When KGaSi (space group P63/mmc) is calculated with r2SCAN+rVV10, the total (electronic + ionic) dielectric constant is 17.